Computed values

1. TaW2Mo2Si10 in #139, Sn(Si) (next to 5 Si, 1 Ta and 4 W), 10% Sn: r²SCAN unit-cell edge length a 3.248 angstrom, unit-cell edge length c 40.50 angstrom, ⟨d⟩ from the doped site to its 10 NNs 2.871 angstrom, relative change in volume per atom 4.733 %
2. Mg3Pt3In2 in #193: r²SCAN unit-cell edge length a 7.874 angstrom, unit-cell edge length c 5.601 angstrom